[HSE06] Al2AsSb(11-20) (P3m1), 4.2 Å thick: theoretical smallest direct gap = 2.474 eV
[MGGAC] TlAgO2(11-20) (R-3m), 5.1 Å thick: theoretical smallest direct gap = 0.635 eV
[HSE06] CuCs2BrCl6 (I4/mmm): theoretical smallest direct gap = 1.444 eV
[HSEsol] thortveitite-type Sc2Ge2O7(110), 10.3 Å thick: theoretical smallest direct gap = 5.881 eV